Calculated properties

At the DFT-LDA level, Ca3FeCu2O6 (space group C2/m) (remark: doubtful: it includes the strain energy of another functional's geometry) shows a mixing energy relative to CaCuO2 and CaFeO2 in the P4/mmm structure of -19.49 meV atom⁻¹.
According to DFT-LDA, Ca3CuFe2O6 (space group C2/m) (remark: doubtful: it includes the strain energy of another functional's geometry) has a mixing energy relative to CaCuO2 and CaFeO2 in the P4/mmm structure of 7.695 meV atom⁻¹.